DFT results

1. B5ClEu2O9 (Pnn2, No. 34): HSE06 calculated bandgap energy 3.35 eV
2. CuIrZn4 (Cmcm, No. 63), 193Ir Mössbauer resonance: r2SCAN Ir IS vs. Ir metal -1.05 mm/s
3. IrNiO4 (P2/c, No. 13): r2SCAN+U shifted to the HSE06 gap calculated absorption onset relative to the band gap 0.21 eV, lowest photon energy with direct absorption coefficient α_dir ≥ 10 μm⁻¹ 1.57 eV, coefficient of direct absorption for 589 nm light 37 per μm, ideal solar cell efficiency η (thickness L = 0.5 μm, direct absorption) 25.7 %
4. CaCr2Al9 (P6/mmm): r2SCAN average Bader volume per Ca atom 13.8 Å3, average Bader volume per Cr atom 18.6 Å3, average Bader volume per Al atom 16.6 Å3